First-principles data

baddeleyite-type HfO2, pair made of sulfur incorporated on the oxygen sublattice and silicon incorporated on the hafnium sublattice, charge +1, spin 1/2, on the O site with 4 Hf at a mean 2.20 Å, about C1 symmetry, nucleus: O with 3 Hf at 2.04 to 2.18 Å, 2.74 Å from the atom with the most spin; DFT-HSE06 (remark: this charge is never the stable one); p-orbital spin population in the atom's PAW sphere 0.008 electrons
α-quartz SiO2, pair made of gallium incorporated on the silicon sublattice and sulfur incorporated on the oxygen sublattice, charge 0, spin 1/2, about C1 symmetry, nucleus: Si with 3 O at 1.59 to 1.60 Å and 1 S at 2.12 Å, 2.12 Å from the atom with the most spin; PBEsol on HSE06 geometries (remark: the isotropic part lacks core polarization); ²⁹Si isotropic hyperfine coupling constant 22.1 MHz; anisotropic HF interaction constant b for ²⁹Si (defined by A∥ = a + 2b) 0.44 MHz